The band of the O-H stretch of OH bonded to Hf (the higher in wavenumber of 2 such; one mode per cell) at the reacting site after the step O-HfCl2(OH)* + H2O → O-HfCl(OH)2* + HCl (earlier: HfCl4 binds at O-H and loses Cl as HCl, then H2O replaces the grafted group's Cl with OH, releasing HCl) on α-cristobalite SiO2(101) with 4.9 single silanols per nm² (1.6 nm² cell) was studied in DFT (PBEsol) (remark: not checked against measurements; the product may have lower forms; rough, from few k-points), where its per-cell infrared absorption intensity summed over x and y in the surface plane equals 150 km/mol.